Simulation summary

vacancy-compensated Er-doped Pca2₁ HfO2, Er on 6.25% of cation sites and vacancies on 1.56% of O sites, film orientation (001), biaxial strain 0%, alloy model: one Hf30Er2O63 SQS, domain state: single, tensor axes: 1 = long axis, 3 = P direction from the fluorite reference
functional: DFT (PBEsol)
remark: not checked against measurements
d33,f (clamped film, out-of-plane): -3.30 pm/V